With r²SCAN, we obtain for the La₃Si₂C₂(100) surface (I4/mmm) (7.6 Å thick film) a work function Φ of 3.08 eV.
Calculations on the MgRuO₄(001) surface (P2/c) (12.6 Å thick film) with r²SCAN yield a work function Φ of 5.89 eV.
With PBEsol, we obtain for the Ag₄ZnIn₂(100) surface (C2/m) (17.4 Å thick film) (remark: doubtful) a work function Φ of 4.10 eV.
With EV93, we obtain for the Cu₅In(100) surface (Cmmm) (3.8 Å thick film) a work function Φ of 3.73 eV.
With PBEsol, we obtain for a (0001) film of Mg3La (about 8 Å thick) a work function Φ of 3.29 eV.
Calculations on the (10-10) surface of Mg6AuBi2 (P-62m) (13.2 Å film) with HISS (remark: doubtful) yield a work function Φ of 3.78 eV.
With PBEsol, we obtain for the KMnSb(100) surface (P4/nmm) (9.1 Å thick film) (remark: not the ground state) a work function Φ of 2.76 eV.
With PBEsol, we obtain for the (110) surface of Mg5Rh4Pt (P4/mmm) (4.4 Å film) a work function Φ of 3.73 eV.
Calculations on the (001) surface of Ga2Al (P4/mmm) (12.2 Å film) with r2SCAN+D3(BJ) yield a work function Φ of 4.43 eV.
With r²SCAN, we obtain for the (100) surface of CoSi (P21/c) (7.6 Å film) a work function Φ of 4.71 eV. In experiments on CoSi (P213), the work function is 4.87 eV (polycrystal).
Calculations on the CrTiZrN₃(110) surface (I4mm) (4.3 Å thick film) with HSE12 (remark: doubtful: this k-mesh is coarse for a metal) yield a work function Φ of 2.60 eV.
Calculations on the BaMgPtGe₂(100) surface (I4̄m2) (4.4 Å thick film) with SG4 yield a work function Φ of 2.61 eV.
With r2SCAN+SOC, we obtain for the SrMgAuAg(112̄0) surface (R3m) (14.0 Å thick film) a work function Φ of 3.45 eV.
Calculations on the CoNi₃Cu₂(110) surface (P4mm) (5.2 Å thick film) with r²SCAN yield a work function Φ of 4.66 eV.
With PBEsol, we obtain for the Zr₃N₂(100) surface (Immm) (9.8 Å thick film) a work function Φ of 3.08 eV.
Calculations on the Sc₂InS(112̄0) surface (R3m) (7.0 Å thick film) with r2SCAN+SOC yield a work function Φ of 2.96 eV.
With r²SCAN, we obtain for the TiV₄Cr(010) surface (C2/m) (4.1 Å thick film) a work function Φ of 4.43 eV.
With HSE06, we obtain for a (010) thin film of Au₃In₂Sn (≈8-Å-thick layer with the outermost In substituted by Sb, indices in the ordered crystal's lattice basis) a work function Φ of 4.46 eV.
With HSE06, we obtain for the Pd₆Sb₂P(101̄0) surface (P6̄2m) (12.0 Å thick film) a work function Φ of 4.65 eV.
Calculations on the TiPdCuIn(110) surface (F4̄3m) (11.1 Å thick film) with r²SCAN yield a work function Φ of 4.39 eV.
With r²SCAN, we obtain for the Ti₃W₄(100) surface (Fmm2) (7.9 Å thick film) a work function Φ of 3.79 eV.
Calculations on the (001) surface of LaNiGe2 (Cmcm) (8.4 Å film) with r2SCAN+rVV10 yield a work function Φ of 3.91 eV.
With PBEsol, we obtain for the InCrO₂(112̄0) surface (R3̄m) (4.5 Å thick film) a work function Φ of 3.64 eV.
Calculations on the Sr₅Mg₄Zn(101) surface (P4/mmm) (8.0 Å thick film) with BEEF-vdW yield a work function Φ of 3.04 eV.